[HSE06 on r2SCAN geometries] amorphous InGaZnO4 (a-InGaZnO4), H atom (of a hydroxyl; nearest O at 1.000 and 1.61 Å; its O has Ga at 1.96 Å (which has 5 O), Zn at 2.07 Å (5 O), In at 2.55 Å (5 O)) at interstitial H (charge -1; as a hydroxyl; nearest metals Ga at 2.6 Å, Zn at 2.6 Å, Zn at 2.8 Å, In at 2.9 Å and In at 3.1 Å) (remark: such values missed their lab check, which had only other elements; a learned potential made the glass; metals trap two of the electrons, and in HSE06 such forms are almost never as stable as charge +1): ²H QCC (C_Q) = 0.189 MHz, quadrupolar asymmetry parameter η_Q = 0.02